Ir-Cu-Ag compound IrCu3Ag2 in P-3m1 / OFR2 / formation energy 0.1 eV per atom
HfVPtS6 (hafnium vanadium platinum sulfide) in P3m1, keeping the HfNbPtS6 lattice / DFT-r2SCAN / density of states within about 0.2 eV of the Fermi level 0.267 states/eV per atom / spin polarisation near the Fermi level 81.17 % / largest spin moment on one atom 1.317 μB
AgLuOS in Cmme / DFT-HSE06 (remark: without LO-TO splitting) / highest zone-center phonon frequency 539 cm⁻¹
RbInBr3 in Imm2 / DFT-PBEsol / formation energy -1.3 eV per atom
Au-Ag-In-Sn compound AuAgIn3Sn in Pmm2, at p = 3 GPa / DFT-r2SCAN (remark: without LO-TO splitting) / highest zone-center phonon frequency 161 cm⁻¹
Ta-Nb-Pt compound Ta7NbPt2 in Amm2 / DFT-r2SCAN / volume 17 Å³ per atom
AlBNP in Pmc21, biaxial ε∥ = +1.5%, (100) plane / DFT-r2SCAN (remark: without LO-TO splitting) / highest zone-center phonon frequency 859 cm⁻¹
ZrAuAsO5 in C2/c / SevenNet-0 (machine-learned potential) / formation energy -1.7 eV per atom